Q: What does rev-vdW-DF2 give for Sr2In4O7N (P1) (distant dopant pair) (remark: doubtful: it includes the strain energy of another functional's geometry)?
A: The defect–defect interaction energy (negative if attractive) is 0.003 eV.

Q: What does HSE06 give for Ta15Sc2Nb13C15 (Cm) (close pair) (remark: doubtful: it includes the strain energy of another functional's geometry)?
A: The defect–defect interaction energy (negative if attractive) is 0.295 eV.

Q: What does PET-OMat-S (machine-learned potential) give for Al7SiP6As2 (P1) (two dopants in close proximity)?
A: The defect–defect interaction energy (negative if attractive) is 0.673 eV.

Q: What does vdW-DF-cx give for Sn3Ge6Si14P (P1) (two dopants in close proximity) (remark: doubtful: it includes the strain energy of another functional's geometry)?
A: The defect–defect interaction energy (negative if attractive) is 0.697 eV.